Zn3Cd2MgS6 (P3m1, #156) was studied in DFT (r2SCAN), where its formation energy equals -1.02 eV per atom.